Simulation summary

P (elemental phosphorus), substitutional oxygen atom in a sheet, 1 of 48 replaced / r2SCAN meta-GGA (remark: doubtful) / work function φ 4.89 eV
Pb$_2$NiPtO$_6$ [R3] / DFT-LDA (remark: not the ground state) / mean density of states in a window of roughly ±0.4 eV centred on E$_F$ 0.444 states/eV per atom / DOS spin polarization near E$_F$ -27.00 % / largest on-site spin moment 1.248 μB
IrRhSrGe$_2$ [I$\bar{4}$m2], neutral germanium on the rhodium site, supercell size: 25 atoms / rev-vdW-DF2 / mean density of states in a window of roughly ±0.4 eV centred on E$_F$ 0.384 states/eV per atom
CuSrO$_2$ [Cmcm], scandium-for-strontium substitution, 1 of 8 replaced / DFT (PBEsol) / substitution energy E$_{sub}$ -0.81 eV